Simulation summary

Compound  Symmetry  Theory  Remark  Result
Pt(001) bonded to K-terminated KMgF3(001)  -  r²SCAN+rVV10  -  interfacial spacing d 2.90 angstrom
PbTiO3/CaSnO3 heterojunction, coherently strained to (001)-oriented LaAl0.25Sc0.75O3  -  a dielectric-dependent hybrid + spin-orbit coupling  this method failed a lab check: barrier for electrons  band offset CBM(second layer) − CBM(first layer) 0.597 eV
hexagonal BN(0001)/trigonal SnS2(0001)  -  r²SCAN+rVV10 with HSE06 band edges  -  band offset VBM(film) − VBM(substrate) 0.826 eV; band offset CBM(film) − CBM(substrate) 4.06 eV
Ni3ZnAl6  P-3m1, no. 164  DFT (r2SCAN)  -  G-modulus 91 GPa; E 221 GPa